First-principles data

[SOGGA] Pd2CuSn4 (R-3m): density of states within about 0.2 eV of the Fermi level = 0.373 states/eV per atom
[PBEsol] CuPd6AuSn4 (P-3m1) (remark: without LO-TO splitting): highest zone-center phonon frequency = 189 cm⁻¹
[PET-OMat-S (machine-learned potential)] Nb4Rh (R-3m): formation energy = -0.16 eV per atom
[PBEsol+DMFT] D019 Mn3Ge, substitutional Be impurity at the Ge site, 1 in 6: largest lasting moment of a d shell in the paramagnet = 3.028 μB, largest instantaneous moment of a d shell = 3.330 μB
[r2SCAN] ZrAgInSn (Pmmm): density = 8.565 g/cm³, mean distance to the nearest neighbour = 3.035 Å, mean distance from In to its 12 nearest neighbours = 3.099 Å, mean distance from Sn to its 12 nearest neighbours = 3.099 Å
[BLYP] SrNi2In2, (001)-cut slab, about 10 Å thick (on the ordered crystal's own axes), with Tl for the outermost In (remark: doubtful): density of states within about 0.2 eV of the Fermi level = 0.679 states/eV per atom
[SCAN+rVV10] Mg7CoGe6O21 (P1), far pair: net spin moment of the cell = 10 μB, largest spin moment on one atom = 3.232 μB
[r2SCAN] Nb2FeB2 (P4/mbm), Ru substituting for Fe, 1 in 6: substitution energy = -0.33 eV